Simulation summary

Formula  Symmetry  Method  Result
Sn3As2Se5S  P1  HSE06  calculated band gap 0.00 eV
Y2Se3  C2/m  SCAN0  calculated min. direct gap 3.515 eV